Computed values

wurtzite GaN, substitutional P impurity at the N site paired with a substitutional Mn impurity at the Ga site (P_N–Mn_Ga), charge +2, spin 1, about C3v symmetry, nucleus: Ga with 4 N at 1.94 to 1.98 Å, 4.82 Å from the atom with the most spin by r2SCAN on HSE06 geometries => CQ(⁶⁹Ga) 12.3 MHz, local spin population from Voronoi analysis 0.000 electrons
monoclinic Ga2O3, native Ga interstitial paired with a substitutional Mg impurity at the Ga site (Ga_i–Mg_Ga), charge +1, spin 1/2, on the Ga site with 6 O at a mean 2.00 Å, about C1 symmetry, nucleus: Ga with 4 O at 1.82 to 2.21 Å and 1 Ga at 2.48 Å, part of the defect and with the most spin by DD-PBE0 on HSE06 geometries (remark: this charge is never the stable one) => CQ(⁶⁹Ga) -20.3 MHz, local spin population from Voronoi analysis 0.302 electrons